Computed values

At the r2SCAN+rVV10 level, a polar o-phase (Pca21) ZrO₂ (010) film with 6 layers of metal ions and vacuum on both sides (polar along c, 2×1 lateral cell, bare faces, 1 La for Zr with 1 H at interstitial sites per 54 Å², at the outermost cation layer) (remark: not checked against measurements) shows a mean change on doping in the bond vectors of cation layer 1, counted from the face near the dopants of 0.29 Å, a mean change on doping in the bond vectors of cation layer 2, counted from the face near the dopants of 0.21 Å, a mean change on doping in the bond vectors of cation layer 3, counted from the face near the dopants of 0.08 Å, a mean change on doping in the bond vectors of cation layer 4, counted from the face near the dopants of 0.02 Å, a mean change on doping in the bond vectors of cation layer 5, counted from the face near the dopants of 0.01 Å and a mean change on doping in the bond vectors of cation layer 6, counted from the face near the dopants of 0.00 Å.
At the r2SCAN level, an H interstitial near the interface of pseudomorphic Al₀.₅Ga₀.₅N with GaN(0001) (2.4 Å into the Al0.5Ga0.5N from interface 1, the Ga face, (0001), of GaN against Al0.5Ga0.5N, bonded to 1 N at charge +1, bonded to 1 Al + 2 Ga at charge -1) (remark: one site in one model; one charge is only metastable; the same calculation in HSE06 missed its lab check) shows an E(+1/0) − EV, with EV of GaN of 2.85 eV.